{"formula": "AlHTe", "sg": "Pnma", "xc": "r2SCAN+rVV10", "calculated E_g [eV]": 2.43}
{"formula": "PtO(SeO4)", "sg": "P-1, no. 2", "xc": "r2SCAN+rVV10", "calculated E_g [eV]": 1.12}